Computed values

InGaZnO4 in a low-density amorphous state at 5.24 g/cm³, O atom (bonded to 2 Ga and 1 Zn; to 1 In, 2 Ga and 1 Zn without the defect; 3.40 Å from the defect) at an O vacancy (charge +2; the missing O was bonded to 1 In and 2 Ga; nearest metals Ga at 1.9 Å, Ga at 2.0 Å, In at 2.6 Å, In at 3.0 Å and Zn at 3.5 Å)
functional: HSE06 on r2SCAN geometries
remark: such values missed their lab check; a learned potential made the glass
¹⁷O quadrupole coupling C_Q (eQV_zz/h): 5.01 MHz